| Formula | Symmetry | Case | Theory | Remark | Result |
|---|---|---|---|---|---|
| AgNbO6W | P-421m | - | GW (G0W0@r²SCAN) | - | calculated band gap 3.71 eV |
| C2N3Ti4V | R3m | - | DFT-r2SCAN | - | reflectance R at λ = 589 nm 44.26 %; refractive index at 589 nm 2.012; imaginary part of the refractive index at 589 nm 2.317; refractive index at 193 nm 2.055; imaginary part of the refractive index at 193 nm 2.047 |
| indium monobismuthide | P-6m2 | -1% uniaxial strain parallel to [0001] | TM | doubtful: it relaxed to a cell whose proportions differ from the given one's by over 8% | DOS within ~0.2 eV of EF 0.538 states/eV per atom; average band velocity magnitude at EF 11.02 10⁵ m/s; E_strain 0.227 meV per atom; uniaxial stress (tension positive) -0.624 GPa |
| A15 Cr3Pt | Pm-3n | +0.75% biaxial strain in the (111) plane | rSCAN | - | calculated band gap 0.00 eV |